r²SCAN predicts that a single oxygen adatom per cell on the Mo/Si-terminated (100) face of A15-phase Mo<sub>3</sub>Si (surface cell area 95 Å²) has a mean Mo-O bond length between added atoms and the substrate of 2.12 Å and a mean Si-O bond length between added atoms and the substrate of 1.73 Å.